First-principles data

According to B3LYP-D4/C-PCM, the cleavage of the B–O bond in the borosilicate glass model cluster B(OH)₂–OSi(OH)₃ by aqueous H₃PO₄ in the presence of H₃O⁺ (with 3 extra water molecules treated explicitly, 1 mol L⁻¹ preassembled etchant, via an associative pathway) (remark: this method missed its lab check) has a Gibbs free energy rise ΔG (25 °C, between the two barrier-defining points of ωB97M-V) of 36.6 kJ/mol.

According to B3LYP-D4/C-PCM, the breaking of the Ga-As bond in a cluster model of GaAs, GaCl₂(H₂O)-AsH₂, on reaction with HF in the aqueous phase (3 extra explicit H2O, [etchant] = 1 M, incoming ligand coordinates to the metal first) (remark: this method missed its lab check; the metal has fewer neighbors than in many solids, so may react far more easily than its film; the metal may hold too few waters; ωB97M-V's barriers on metals are below measured ones) has a Gibbs free energy rise ΔG (25 °C, between the two barrier-defining points of ωB97M-V) of 36.2 kJ/mol.

At the B3LYP-D4/C-PCM level, the HF-assisted SiF₃-NHSiH₃ + H2O reaction (aqueous Si–N cleavage, silicon nitride cluster model) (3 additional explicit H₂O, etchant at 1 mol L⁻¹, associative reaction path) (remark: this method missed its lab check; another path, with a much lower barrier, may be taken instead; rough, as its top isn't a saddle; ωB97M-V's Si-N barriers are far below those from measured etch rates) shows a Gibbs free energy rise ΔG (25 °C, between the two barrier-defining points of ωB97M-V) of 27.9 kJ/mol.

According to B3LYP-D4/C-PCM, the Si–N bond-breaking reaction between HF and SiF₃-NH₂ (silicon nitride in the cluster approximation) under aqueous conditions (3 additional explicit H₂O, etchant at 1 mol L⁻¹, associative reaction path) (remark: this method missed its lab check; ωB97M-V's Si-N barriers are far below those from measured etch rates) has a Gibbs free energy rise ΔG (25 °C, between the two barrier-defining points of ωB97M-V) of 72.1 kJ/mol.

According to B3LYP-D4/C-PCM, the aqueous oxidation of the Si-Si bond of Si(OSiH3)(SiH3)2-SiH3 (a cluster model of silicon under its native oxide) by HO2⁻ (3 further explicit waters, etchant at 1 mol/L, multistep oxidation) (remark: this method missed its lab check; rough, as its top isn't a saddle) has a Gibbs free energy rise ΔG (25 °C, between the two barrier-defining points of ωB97M-V) of 20.6 kJ/mol.

At the B3LYP-D4/C-PCM level, the aqueous cleavage of the Si-C bond of Si(OH)3-CH2NH2 (a cluster model of a low-k film, as made or after a plasma) by OH⁻ (3 additional explicit H₂O, etchant at 1 mol L⁻¹, associative reaction path) (remark: this method missed its lab check) shows a Gibbs free energy rise ΔG (25 °C, between the two barrier-defining points of ωB97M-V) of 120.8 kJ/mol.

According to B3LYP-D4/C-PCM, Si–Ge bond cleavage in Si(OH)₃-GeH₃ (a cluster model of SiGe) by F⁻ in aqueous solution (3 additional explicit H₂O, etchant at 1 mol L⁻¹, associative reaction path) (remark: this method missed its lab check; ωB97M-V's barriers for Ge and SiGe are far above those from measured etch rates) has a Gibbs free energy rise ΔG (25 °C, between the two barrier-defining points of ωB97M-V) of 49.3 kJ/mol.

According to B3LYP-D4/C-PCM, aqueous-phase H₃PO₄ attack cleaving the Si–O linkage of a SiF₃-OB(OH)₂ cluster representing borosilicate glass (3 additional explicit H₂O, etchant at 1 mol L⁻¹, associative reaction path) (remark: this method missed its lab check; rough, as its top isn't a saddle) has a Gibbs free energy rise ΔG (25 °C, between the two barrier-defining points of ωB97M-V) of 14.9 kJ/mol.

According to B3LYP-D4/C-PCM, the breaking of the silicon-silicon bond in SiH(SiH₃)₂-SiH₃ (a molecular model of silicon) by NH₃ under aqueous conditions (1 M etchant, +3 explicit H2O, direct reaction, no adduct formed) (remark: this method missed its lab check) has a Gibbs free energy rise ΔG (25 °C, between the two barrier-defining points of ωB97M-V) of 148.3 kJ/mol.

According to B3LYP-D4/C-PCM, water-induced Ge–H bond scission in the GeH(GeH₃)₂–H cluster model of Ge in aqueous media (adduct-free direct route in pure H₂O, 2 explicit waters in addition to the reactants) (remark: this method missed its lab check; ωB97M-V's barriers for Ge and SiGe are far above those from measured etch rates) has a Gibbs free energy rise ΔG (25 °C, between the two barrier-defining points of ωB97M-V) of 217.0 kJ/mol.

According to B3LYP-D4/C-PCM, Ga–N bond cleavage in Ga(OH)₂(H₂O)-NHGa(OH)₂(H₂O) (a cluster model of GaN) by Cl⁻ in aqueous solution (3 extra explicit H2O, [etchant] = 1 M, incoming ligand coordinates to the metal first) (remark: this method missed its lab check; the metal has fewer neighbors than in many solids, so may react far more easily than its film; the metal may hold too few waters; ωB97M-V's barriers on metals are below measured ones; forms with a further bridge, which can be much lower, were left out) has a Gibbs free energy rise ΔG (25 °C, between the two barrier-defining points of ωB97M-V) of 55.2 kJ/mol.

At the B3LYP-D4/C-PCM level, the aqueous cleavage of the Ga-N bond of [Ga(OH)3-NH2]⁻ (a cluster model of GaN in an alkali) by HF with H3O⁺ (with 3 extra waters treated explicitly, 1 mol L⁻¹ preassembled etchant, metal first coordinates the incoming group) (remark: this method missed its lab check; the metal has fewer neighbors than in many solids, so may react far more easily than its film; the metal may hold too few waters; ωB97M-V's barriers on metals are below measured ones) shows a Gibbs free energy rise ΔG (25 °C, between the two barrier-defining points of ωB97M-V) of 40.5 kJ/mol.

At the B3LYP-D4/C-PCM level, the aqueous cleavage of the Si-C bond of Si(OH)3-CH2SiH3 (a cluster model of SiC or SiCO) by OH⁻ (4 further explicit waters, etchant at 1 mol/L, associative path) (remark: this method missed its lab check; B3LYP-D4 and ωB97M-V disagree, so the saddle may be misplaced) shows a Gibbs free energy rise ΔG (25 °C, between the two barrier-defining points of ωB97M-V) of 136.7 kJ/mol.

At the B3LYP-D4/C-PCM level, water-induced Si–H scission in Si(OH)₃-H under aqueous conditions (pure water, 3 explicit water molecules added, via the associative pathway) (remark: this method missed its lab check) shows a Gibbs free energy rise ΔG (25 °C, between the two barrier-defining points of ωB97M-V) of 110.2 kJ/mol.

According to B3LYP-D4/C-PCM, the hydrolytic scission of the Si–O linkage of Si(OSiH₃)₂(NH₂)-OSiH₃, a molecular model of silicon oxynitride, facilitated by H₃PO₄ in aqueous medium (3 additional explicit H₂O, etchant at 1 mol L⁻¹, associative reaction path) (remark: this method missed its lab check) has a Gibbs free energy rise ΔG (25 °C, between the two barrier-defining points of ωB97M-V) of 26.5 kJ/mol.

According to B3LYP-D4/C-PCM, hydrolytic cleavage of the silicon–nitrogen bond of the SiCN model compound Si(OH)₃-NHCH₃ by H2O in an aqueous medium (pure water, 3 explicit water molecules added, via the associative pathway) (remark: this method missed its lab check; ωB97M-V's Si-N barriers are far below those from measured etch rates) has a Gibbs free energy rise ΔG (25 °C, between the two barrier-defining points of ωB97M-V) of 52.9 kJ/mol.

According to B3LYP-D4/C-PCM, the oxidation of the Ge–Si bond in Ge(OSiH₃)₃-SiH₃ (a cluster model of SiGe beneath its native oxide) by HO₂⁻ in aqueous solution (3 additional explicit water molecules, 1 M etchant, stepwise oxidation) (remark: this method missed its lab check; another path, with a much lower barrier, may be taken instead; ωB97M-V's barriers for Ge and SiGe are far above those from measured etch rates) has a Gibbs free energy rise ΔG (25 °C, between the two barrier-defining points of ωB97M-V) of 36.7 kJ/mol.

According to B3LYP-D4/C-PCM, the aqueous oxidation of the Si-Si bond of SiH3-SiH3 (a cluster model of silicon) by H2O2 with HF (3 further explicit waters, etchant at 1 mol/L, its parts already together, one-step oxidation) (remark: this method missed its lab check) has a Gibbs free energy rise ΔG (25 °C, between the two barrier-defining points of ωB97M-V) of 124.8 kJ/mol.

At the B3LYP-D4/C-PCM level, Ge–Si bond cleavage in Ge(SiH₃)(OH)₂-SiH₃ (a cluster model of SiGe) by HF together with H₃O⁺ in aqueous solution (with 3 extra water molecules treated explicitly, 1 mol L⁻¹ preassembled etchant, via an associative pathway) (remark: this method missed its lab check; ωB97M-V's barriers for Ge and SiGe are far above those from measured etch rates) shows a Gibbs free energy rise ΔG (25 °C, between the two barrier-defining points of ωB97M-V) of 168.6 kJ/mol.

According to B3LYP-D4/C-PCM, the aqueous cleavage of the Si-Sn bond of SiF3-SnH3 (a cluster model of SiGeSn) by F⁻ (3 further explicit waters, etchant at 1 mol/L, associative path) (remark: this method missed its lab check; rough, as its top isn't a saddle) has a Gibbs free energy rise ΔG (25 °C, between the two barrier-defining points of ωB97M-V) of 32.4 kJ/mol.

At the B3LYP-D4/C-PCM level, the aqueous oxidation of the Si-Si bond of SiH(OH)-SiH2 in the ring SiH(OH)(SiH2)3 (a cluster model of amorphous silicon) by peracetic acid (3 further explicit waters, etchant at 1 mol/L, multistep oxidation) (remark: this method missed its lab check) shows a Gibbs free energy rise ΔG (25 °C, between the two barrier-defining points of ωB97M-V) of 65.9 kJ/mol.

At the B3LYP-D4/C-PCM level, the breaking of the Ti-O bond in a cluster model of TiO₂, Ti(OH)₂F-OTi(OH)₃, on reaction with HF in the aqueous phase (3 extra explicit H2O, [etchant] = 1 M, incoming ligand coordinates to the metal first) (remark: this method missed its lab check; the metal has fewer neighbors than in many solids, so may react far more easily than its film; the metal may hold too few waters; ωB97M-V's barriers on metals are below measured ones; forms with a further bridge, which can be much lower, were left out) shows a Gibbs free energy rise ΔG (25 °C, between the two barrier-defining points of ωB97M-V) of 49.2 kJ/mol.

At the B3LYP-D4/C-PCM level, the aqueous cleavage of the B-O bond of B(OH)2-OSi(OH)3 (a cluster model of borosilicate glass) by water (helped by NH4⁺) (3 additional explicit H₂O, etchant at 1 mol L⁻¹, associative reaction path) (remark: this method missed its lab check) shows a Gibbs free energy rise ΔG (25 °C, between the two barrier-defining points of ωB97M-V) of 56.1 kJ/mol.

According to B3LYP-D4/C-PCM, the cleavage of the Ge–H bond in the SiGe cluster model Ge(SiH₃)F₂–H by HF in aqueous solution (3 additional explicit H₂O, etchant at 1 mol L⁻¹, associative reaction path) (remark: this method missed its lab check; ωB97M-V's barriers for Ge and SiGe are far above those from measured etch rates) has a Gibbs free energy rise ΔG (25 °C, between the two barrier-defining points of ωB97M-V) of 124.1 kJ/mol.